Simulation summary

Compound; System; Method; Remark; Result
bare InP(110); band of the Mo-Cl stretch of Cl bonded to Mo (one mode per cell) at the reacting site after the step MoO2Cl2 → MoO2Cl* + Cl*, 1.5 nm² cell; r2SCAN+rVV10; "not checked against measurements; the product may have lower forms"; absolute IR intensity A per cell (E-field perpendicular to the surface) 47 km/mol
bare Ir(111); "C atom (in C10H9Co2O4; bonded to 3 H and C; one of 3 alike) of reacted dicobalt hexacarbonyl tert-butylacetylene (split into C10H9Co2O4 (on Ir), 2 × CO (on Ir) and H (on Ir)), coverage 0.63 per nm²"; r2SCAN on r2SCAN+rVV10 geometries; other products may be lower; "ground-state partial charge on C from Bader analysis -0.01 e; highest minus lowest initial-state C 1s core-level shift (CLS) among like atoms 0.09 eV"
LaCl3 (10-10) surface; reaction La(PF3)2* + 3 Cl* → La vacancy + LaCl3(PF3)2(g) at a top La atom (originally bonded to 8 Cl), periodic surface cell, 1.96 nm² in area; r2SCAN+rVV10; "not checked against measurements; a state may be metastable"; energy to desorb the etch product 3.98 eV
amorphous 5:1:3 indium-gallium-zinc oxide; "In atom (bonded to 5 O; 3.93 Å from the defect) at an O vacancy (charge +2; the missing O was bonded to 2 In and 2 Zn; nearest metals Zn at 1.8 Å, Zn at 2.0 Å, In at 2.4 Å, In at 2.4 Å and Ga at 3.1 Å)"; HSE06 on r2SCAN geometries; "such values missed their lab check, which had only other elements; a learned potential made the glass; includes a lasting rearrangement of the glass"; ¹¹⁵In quadrupole coupling C_Q (eQV_zz/h) 194 MHz